First-principles data

Zr at a Σ17(530)[001] STGB of bcc Mo, one solute atom per 0.87 nm² by RPBE (remark: the same calculation in r2SCAN missed its lab check) => solute binding energy at the most stable site relative to a substitutional site in bulk Mo, negative if bound -0.64 eV
amorphous gallium-zinc oxide (5:1 Ga:Zn), O atom (bonded to 3 Ga; 3.16 Å from the defect) at an O vacancy (charge +2; the missing O was bonded to 3 Ga and 1 Zn; nearest metals Ga at 2.1 Å, Ga at 2.3 Å, Ga at 2.8 Å, Zn at 2.9 Å and Ga at 3.1 Å) by r2SCAN meta-GGA (remark: not checked against measurements; a learned potential made the glass; includes a lasting rearrangement of the glass; without the cell's charged background, about 0.2 eV higher per unit of positive charge; with the core hole its sign may differ) => initial-state O 1s core-level shift (CLS) from the mean O binding energy in the defect-free film 0.71 eV, initial-state oxygen 1s core-electron binding energy minus that of the same atom without the defect 0.17 eV
amorphous HfO2 with 6.7 OH per nm², reaction O-H* + HfCl4 → O-HfCl3* + HCl at a full inhibitor layer of ethanol (bound by EtOH + OH* → C2H5O* + H2O; 5.9 per nm²), 1.19 nm² cell by ωB97M-V//r2SCAN+rVV10 (remark: not checked against measurements; one patch of a glass that a learned potential made) => ΔE‡ relative to the separated reactants 0.57 eV, activation energy from the adsorbed state 1.21 eV, inhibitor-induced shift in transition-state energy (inhibited minus uninhibited surface, each at its best site) 2.18 eV, reaction energy with the products still adsorbed, referenced to the separated reactants -0.90 eV, overall reaction energy, separated reactants to separated products -0.31 eV
TiN/o-Hf0.5Zr0.5O2/TiN stack in short circuit ((001)-oriented Pca2_1 film, Ti-terminated (111) electrodes), 8 cation planes thick, ordered alloy, at -1% biaxial strain, rock-salt TiN strained to fit the film, abrupt single-domain model, polarization counted from cubic fluorite, at the interface that the polarization points away from by r2SCAN+rVV10 (remark: not checked against measurements) => interfacial Hf–Ti contact density (Hf in the film, Ti in the electrode) 14.2 per nm², length of the shortest contact between hafnium in the film and titanium in the electrode 2.93 Å, average Hf(film)–Ti(electrode) contact distance 3.46 Å